First-principles data

Compound	Space group	System	experimental value	Method	Remark	Result
NaAlSiS4	I-4	lattice parameters set to AgAlSiS4 values	-	DFT-HSE06	-	computed electronic band gap 4.95 eV
CS2	Pa-3	-	-	LAK	doubtful: it includes the strain energy of another functional's geometry	ΔE relative to Cmce 1651 meV atom⁻¹
C30H18	P21/c	under 6 GPa pressure	-	SCC-DFTB+LJ (tight binding)	-	computed electronic band gap 2.81 eV
Ti3HfCN3	P4/mmm	-	-	DFT-HSE06	-	density of electronic states g(E) within roughly 0.2 eV on either side of the Fermi level 0.294 states/eV per atom
Hf2Ta5	I4/mmm	-	-	GAM	-	volume 19.6 Å³/atom
VMoSe3Te	Cm	-	-	rev-vdW-DF2	-	volume 21.2 Å³/atom
B2 RuGa	Pm-3m	biaxially strained by +1.5% in the (001) plane	-	GW (G₀W₀@PBEsol)	-	computed electronic band gap 0.00 eV
C6H12N2Te4	P-1	-	-	rMGGAC	-	strong-absorption onset (α = 10 μm⁻¹) 2.134 eV; reflectivity at 589 nm 22.14 %; 589 nm refractive index 2.696; k (589 nm) 0.436; 193 nm refractive index 1.887; k (193 nm) 1.329
CrTiF5	Immm	-	-	DFT-PBEsol	-	lowest ω_opt(Γ) (< 0 if imaginary) -208.4 cm^-1
Sn2SiGe2	R3m	+2.4% biaxial strain in the (0001) plane, other dimensions held	-	DFT-r2SCAN	-	computed electronic band gap 0.00 eV
Nb8CuNi3Ga12	R-3m	-	-	BEEF-vdW	-	density of electronic states g(E) within roughly 0.4 eV on either side of the Fermi level 0.491 states/eV per atom
Ag2ZnSiO4	C2/m	-	-	DFT-r2SCAN	-	computed lowest direct band-gap energy E_dir 1.477 eV
In2Ga4Te3S3	Cm	-	-	HSE06+D3(BJ)	-	computed lowest direct band-gap energy E_dir 1.877 eV
BiCrF6	R-3	-	-	DFT-r2SCAN	doubtful: it relaxed to a cell whose proportions differ from the given one's by over 8%	formation energy from the elements -2.81 eV atom⁻¹
GdCdAsO	P4/nmm	biaxially strained by -0.8% in the (001) plane	-	DFT-r2SCAN	-	maximum local spin moment 6.753 μB; energy difference ΔE with respect to the unstrained lattice 1.446 meV atom⁻¹; half-trace of the in-plane stress tensor (compression negative) -1.418 GPa
Zn2GePbAs4	I-42m	-	-	DFT-PBEsol	-	computed electronic band gap 0.00 eV
anatase HfO2	-	-	HfO2 (phase not stated): smallest direct gap = 5.9 eV	r2SCAN+SOC	-	computed lowest direct band-gap energy E_dir 5.238 eV
Sr2LuFeO6	Fm-3m	-	-	mBJ	not the ground state	net magnetic moment μ 0.30 Bohr magnetons per atom
V4MoIr5	P4/mmm	-	-	MACE-MPA-0 (machine-learned potential)	-	lowest ω_opt(Γ) (< 0 if imaginary) 43.88 cm^-1
Sn2PtSe6	C2/m	biaxially strained by +1% in the (001) plane	-	rev-vdW-DF2	-	volume 24.6 Å³/atom
ordered Ga0.25Al0.75P	Pmm2	biaxially strained by -1.5% in the (100) plane	-	GFN1-xTB (tight binding)	-	volume 21.2 Å³/atom
NbW4Mo2	Cm	-1.5% biaxial strain in the (001) plane	-	DFT-r2SCAN	-	longest W–neighbour distance in the first coordination sphere 3.209 Å; lattice strain perpendicular to the (001) planes 1.487 %
MnFe2CoNi2	Pmmm	-	-	DFT-PBEsol	-	net magnetic moment μ 1.92 Bohr magnetons per atom
TiCu3Al8	C222	at 3 GPa	-	DFT-r2SCAN	-	density of electronic states g(E) within roughly 0.4 eV on either side of the Fermi level 0.364 states/eV per atom